[DFT-r2SCAN] Ca2Ge3O8 (C2/m): bulk modulus = 148 GPa
[DFT-r2SCAN] BaCu2GeS4 (P3_121), neutral copper vacancy, Cu-rich: formation energy = 0.58 eV
[r2SCAN+rVV10] Ag2SnTe2Se (Cmc21): formation energy = -0.15 eV per atom
[r2SCAN+rVV10] Y2MnS4 (Cmc2_1): volume = 21.3 Å³ per atom
[r2SCANh] Y12Bi3SbO28 (C2/m): computed band gap = 3.05 eV
[DFT-r2SCAN] pyrochlore In2Ir2O7: density = 9.62 g/cm³, energy above competing phases = 42 meV/atom, cohesive energy = 4.86 eV/atom, states at Fermi level = 0.37 per eV per atom
[DFT-r2SCAN] Li3Ba2TaN4 (C2/c): density = 5.73 g/cm³, energy above competing phases = -9 meV/atom, cohesive energy = 4.62 eV/atom
[DFT-r2SCAN] zirconium disilicide (Cmcm): elongation of the equilibrium shape = 1.1, flatness of the equilibrium shape = 1.12, share of the equilibrium shape on its main form of face = 26 %, mean surface energy of the equilibrium shape = 1.564 J/m², formation energy of a 5 nm particle = -0.451 eV per atom, sphericity of the equilibrium shape = 0.95
[r2SCAN, against HSE06's band edges] Rb5NdO4 (Pmmn), oxygen vacancy (remark: 4f levels left out): O vacancy's donor level below the conduction-band bottom = 0.70 eV, defect's deepest level, from the nearer band edge = 0.70 eV
[r2SCAN+rVV10] Pd5Te7 (C2/m): volume = 23.8 Å³ per atom
[DFT-r2SCAN] TiRh2Be (Fm-3m), (110) face: adsorption energy of C by r2SCAN = 1.988 eV, adsorption energy of CH3 by r2SCAN = 0.22 eV, adsorption energy of C less that of CH3 by r2SCAN = 1.77 eV
[DFT-HSE06] RbGaO2 (Pbca): computed band gap = 4.84 eV
[DFT-r2SCAN] LaPd4In2 (I4/mmm): magnetic moment = 0.00 μB per atom
[DFT-r2SCAN] NaNi6Ge4 (P-6m2): bulk modulus = 146 GPa
[DFT-r2SCAN] C15 CaPt2 (Fd-3m): shear modulus = 64 GPa, Young's modulus = 169 GPa
[r2SCANh] Y7Cu16CoO32 (C2): density = 6.19 g/cm³, energy above competing phases = 33 meV/atom